Computed values

According to PBE0, rock salt rubidium fluoride has a calculated band gap of 8.30 eV. In the lab, it shows a band gap of 10.0 eV (approximate value).